First-principles data

Within DD-PBE0 on HSE06 geometries, interstitial N next to interstitial N in wurtzite AlN in P63mc (charge +1, spin 1/2, about C1 symmetry, nucleus: Al with 4 N at 1.85 to 1.88 Å, 2.91 Å from the atom with the most spin) is found to have an e²qQ/h of ²⁷Al of -4.27 MHz and a Voronoi spin population of the atom of 0.009 electrons.

A Na-for-Mg substitution neighboring an O vacancy in cubic MgO in Fm-3m, #225 (charge 0, spin 1/2, about C4v symmetry, nucleus: O with 6 Mg at 2.09 to 2.13 Å, 2.09 Å from the atom with the most spin, mean of 4 alike) was studied in r²SCAN on HSE06 geometries (remark: in a test radical the isotropic part was over 25% off the all-electron value), where its ¹⁷O A_iso equals -18.7 MHz and its ¹⁷O anisotropic hfi parameter (A∥ − a)/2 equals -3.68 MHz.

Within RPBE//rev-vdW-DF2, the surface reaction TiF4* → TiF3* + F* on the silicon-terminated (111) face of C54-phase TiSi2 at an initial N(CH3)2 coverage of 3.7 per nm² (surface cell area 1.36 nm²) (remark: the saddle has no imaginary mode on a rigid slab; the surface itself rearranges; the layer rearranges into a higher form than its reference, and a lower one may exist) is found to have an intrinsic activation energy of the surface step, from the adsorbed reactant of 1.47 eV, an E_TS relative to the gas-phase reactant of 1.49 eV and a change in transition-state energy from the clean surface, with both energies relative to the gas of 0.82 eV.

Within HISS, a regular In-O bond near the interface of Al2O3 on cation-terminated In0.5Ga0.5As(001) (0.5 Å into the amorphous Al2O3 from interface 1, the upper cation-terminated (001) face of In0.5Ga0.5As against Al2O3, total charge 0, reaction: among the atoms of In-O + HF, a step that breaks In-O and F-H and forms O-H) (remark: one path at one site in one model; not checked against measurements) is found to have an energy change from the isolated neutral site and gaseous HF to the initial state of 0.72 eV and an energy of the reaction-path end point relative to the neutral site and HF at infinite separation of -0.46 eV.

Within r2SCAN, an In atom (bonded to 6 O; 2.87 Å from the defect) at interstitial H (charge -1; as a hydroxyl; nearest metals Ga at 2.5 Å, Zn at 2.5 Å, Zn at 2.6 Å, Ga at 2.7 Å and In at 2.9 Å) in a-In–Ga–Zn–O with cation ratio In:Ga:Zn = 1:3:2 (remark: not checked against measurements; a learned potential made the glass; metals trap two of the electrons, and in HSE06 such forms are almost never as stable as charge +1; includes a lasting rearrangement of the glass; without the cell's charged background, about 0.2 eV higher per unit of positive charge; with the core hole its sign may differ) is found to have an initial-state indium 1s core-electron binding energy minus its mean value in the film without defects of -0.04 eV and an In 1s binding energy shift without final-state effects, relative to the same atom in the absence of the defect of 0.19 eV.

An Al-for-Ga substitution neighboring a Zn-for-Ga substitution in wurtzite GaN (overall spin moment 1 μB when the defect charge is 0, 0 μB when it is -1) was studied in HISS (remark: from an extrapolated curve; such barriers missed their lab check, and real ones can be far lower), where its Marcus electron-capture barrier, q = 0 equals 1.98 eV, its classical hole-capture energy barrier from the crossing of the configuration-coordinate curves, initial charge -1 equals 0.00 eV and its Marcus hole-capture barrier, q = -1 equals 0.01 eV.

An O atom (bonded to 4 In; 2.94 Å from the defect) at interstitial H (charge -1; as a hydroxyl; nearest metals In at 2.6 Å, In at 2.7 Å, In at 2.9 Å, In at 3.2 Å and In at 3.2 Å) in amorphous In2O3 (a-In2O3) was studied in HSE06 on r²SCAN geometries (remark: such values missed their lab check; a learned potential made the glass; metals trap two of the electrons, and in HSE06 such forms are almost never as stable as charge +1; includes a lasting rearrangement of the glass), where its ¹⁷O quadrupole coupling constant (C_Q) equals 2.82 MHz.

Au on C's site in 3C-SiC in F-43m (charge +2, 1 unpaired electron) was studied in r2SCAN (remark: rough, as its electronic state depends on the k-points; its structure depends on the supercell's size), where its Au displacement from the ideal lattice site equals 0.23 angstrom.

an adatom of silicon on the C11b WSi2(110) surface with a top layer of both silicon and tungsten (ideal bulk termination) was studied in RPBE (remark: not checked against measurements; this ideal face wouldn't be stable in equilibrium; may not be converged with the cell's size), where its effective formation energy E_f,eff at T = 300 °C, referenced to the stoichiometric bulk equals -0.53 eV.

Within LAK on r²SCAN geometries, a Zn atom (bonded to 4 O; 3.29 Å from the defect) at an O vacancy with one H 4.0 Å away (charge -1; as H on metal; the missing O was bonded to 4 Zn; the metals nearest to the vacant site are In at 1.9 Å, Zn at 2.0 Å, Zn at 2.0 Å, Zn at 2.0 Å and In at 3.2 Å) in a-InZnO (In:Zn = 1:5) (remark: such values missed their lab check; a learned potential made the glass; it may ionize in a larger cell; metals trap two of the electrons, and in HSE06 such forms are almost never as stable as charge +1; the sign means little, as η is near 1) is found to have a C_Q(⁶⁷Zn) of 16.0 MHz.

the reaction Hf(CH3O)(MeCp)2(CH3)* → Hf(CH3O)(MeCp)2(CH2)* + H* on Si-terminated HfSi(210) (axes b < c < a) was studied in harmonic transition-state theory on optB88-vdW//rev-vdW-DF2 (remark: the same calculation in rev-vdW-DF2 missed its lab check on barriers), where its log10(k_f/s⁻¹) at 200 °C equals 0.3, its log10(k_f/s⁻¹) at 300 °C equals 2.6, its log10(k_f/s⁻¹) at 400 °C equals 4.2, its base-10 logarithm of the per-site reverse rate constant in s⁻¹ at 300 °C and unit coverages equals -1.1 and its log10 of the reactive sticking coefficient at 300 °C equals -1.5.

Vacancy-mediated Ga diffusion on the Ag sublattice in fcc Ag (path: the lowest for long-range travel) was studied in r2SCAN (remark: the same calculation in PBEsol missed its lab check), where its lowest principal value of the migration dipole tensor, P_saddle − ⟨P_ground⟩ with the ground state averaged over its orientations (positive when it dilates the lattice) equals -0.1 eV, its intermediate principal value of the saddle-point elastic dipole tensor relative to the orientation-averaged ground state (positive = expansive) equals 0.4 eV and its maximum eigenvalue of the elastic dipole difference P_saddle − ⟨P_gs⟩, with ⟨ ⟩ the average over orientations (positive = expansive) equals 4.6 eV.